First-principles data

crystal & system & theory & remark & isotropic ¹¹⁵In hyperfine coupling (mean over 15 sites where that is In) [MHz] & Fermi-contact term of the ¹¹⁵In hyperfine interaction (lowest value among 15 sites where that atom is In) [MHz] & isotropic ¹¹⁵In HFCC (maximum over 15 sites with In as that atom) [MHz] & scatter (1σ) of the isotropic ¹¹⁵In hyperfine coupling (over 15 sites where that is In) [MHz] & isotropic ¹¹⁵In hyperfine coupling (mean over the 5 sites where it's bonded to 3 O) [MHz] & isotropic ¹¹⁵In hyperfine coupling (mean over the 6 sites where it's bonded to 4 O) [MHz] \\
\hline
low-density non-crystalline InGaZnO4 (mass density 5.53 g/cm³) & metal with the most spin at an O vacancy holding one H (charge 0; with one electron trapped on metals) & r²SCAN & not checked against measurements; a learned potential made the glass; this method's Ga and In couplings were 30 to 70% too small in two measured radicals; the isotropic part lacks core polarization; such forms are almost never the stable ones; most sites may ionize in a larger cell & 4562 & 2484 & 8593 & 1613 & 6022 & 4101 \\